Simulation summary

compound, symmetry, system, theory, remark, "Ru site-projected magnetic moment inside the PAW augmentation sphere, defect charge -1 [μ_B]"
Al4Sb3As, P-43m, "interstitial Ru, an ordered alloy", r2SCAN+rVV10, the spin is unsure; a lower state may be missing, 0.79